DFT (PBEsol) predicts that cubic PbTiO3 (Pm-3m) has a calculated bandgap energy of 1.58 eV.
HSE06@PBE gives Sn2SSe (R-3m) (remark: doubtful: the gap is so narrow that the bands may be crossed or inverted) a calculated bandgap energy of 0.06 eV.
HSE06 hybrid DFT predicts that In2AlSbAs2 (Imm2) has a calculated bandgap energy of 1.00 eV.
Experiment gives unstrained BaTiO3 (Pm-3m) a band gap of 3.41 eV (thermal gap from high-temperature equilibrium conductivity (above 600 C), conductivity minimum vs PO2). GW (G₀W₀@LDA) gives BaTiO3 (Pm-3m) (on the lattice of SrTiO3) a calculated bandgap energy of 3.32 eV.